First-principles data

- Co4Ni4Cu5Ru in Pm, #6: r2SCAN (remark: doubtful) excess enthalpy over a mechanical mixture of R3m Co2Ni2Cu3 and R3m Co2Ni2Ru3 26.70 meV per atom